hydroxyl-covered monoclinic HfO2(-111) with OH densities of 2.3 nm⁻² (terminal) and 2.3 nm⁻² (bridging), surface O atom (bonded to 3 Hf, and to Si of the adsorbate; 0.9 Å below the adsorbate-free surface's top heavy atom) beside intact adsorbed SiH2(NEt2)2, coverage 0.57 per nm² | r²SCAN+rVV10 | minimum bond distance r_min(O–Hf) 2.31 Å | largest bond length d(O–Hf) 2.40 Å | length of the O-Si bond to the adsorbed species 1.72 Å